We ran BEEF-vdW on La<sub>3</sub>Ni<sub>2</sub>Cu<sub>3</sub> (space group Cmcm) and found that its density ρ is 6.84 g cm⁻³, its signed distance to the hull of all other phases (positive above) is 10 meV/atom and its D(E<sub>F</sub>) is 0.75 per eV per atom.

We ran r²SCAN on Pr<sub>2</sub>Ti<sub>3</sub>O<sub>8</sub>Cl<sub>2</sub> (space group Pbcn) and found that its density ρ is 4.74 g cm⁻³ and its signed distance to the hull of all other phases (positive above) is -10 meV/atom.